DFT results

At the r²SCAN level, the manganese protactinium oxide Mn3PaO6 in P1 shows a largest longitudinal piezoelectric strain coefficient of 15.5 pC/N, a largest longitudinal piezoelectric stress coefficient of 1.44 C/m², a largest transverse coefficient e31,f of a clamped film of 1.05 C/m², a hydrostatic piezoelectric coefficient of 9.68 pC/N and a largest piezoelectric shear coefficient of 19.9 pC/N.
According to r2SCAN+U, CrTiO3(OH) in Pmc21 has a largest longitudinal piezoelectric strain coefficient of 3.3 pC/N, a largest longitudinal piezoelectric stress coefficient of 0.37 C/m², a largest transverse coefficient e31,f of a clamped film of 0.67 C/m², a hydrostatic piezoelectric coefficient of 0.7 pC/N and a largest piezoelectric shear coefficient of 6.0 pC/N.
At the r2SCAN+rVV10 level, the gadolinium scandium oxide Gd3ScO6 in Cmc2_1 shows a largest longitudinal piezoelectric strain coefficient of 3.88 pC/N, a largest longitudinal piezoelectric stress coefficient of 0.45 C/m², a largest transverse coefficient e31,f of a clamped film of 0.56 C/m², a hydrostatic piezoelectric coefficient of 0.3 pC/N, a least principal strain coefficient in a field along the polar axis of -1.8 pC/N and a largest piezoelectric shear coefficient of 8.1 pC/N.
At the r²SCAN level, the barium chromium fluoride BaCrF5 in P2_12_12_1 shows a largest longitudinal piezoelectric strain coefficient of 1.2 pC/N, a largest longitudinal piezoelectric stress coefficient of 0.08 C/m², a largest transverse coefficient e31,f of a clamped film of 0.10 C/m², a hydrostatic piezoelectric coefficient of 0.0 pC/N and a largest piezoelectric shear coefficient of 3.9 pC/N.
According to r2SCAN+U, the lanthanum iron oxide La3FeO6 in Cmc2_1 has a largest longitudinal piezoelectric strain coefficient of 1.7 pC/N, a largest longitudinal piezoelectric stress coefficient of 0.09 C/m², a largest transverse coefficient e31,f of a clamped film of 0.33 C/m², a hydrostatic piezoelectric coefficient of 1.6 pC/N, a least principal strain coefficient in a field along the polar axis of -1.0 pC/N and a largest piezoelectric shear coefficient of 4.5 pC/N.
At the r2SCAN+U level, the zinc manganese iron oxide Zn3MnFe8O16 in P-4m2 shows a largest longitudinal piezoelectric strain coefficient of 0.6 pC/N, a largest longitudinal piezoelectric stress coefficient of 0.11 C/m², a largest transverse coefficient e31,f of a clamped film of 0.10 C/m², a hydrostatic piezoelectric coefficient of 0.0 pC/N and a largest piezoelectric shear coefficient of 1.1 pC/N.